Simulation summary

HSE run on CaNPtSi in P4/nmm, No. 129 finished: calculated band gap E_g = 0.0 eV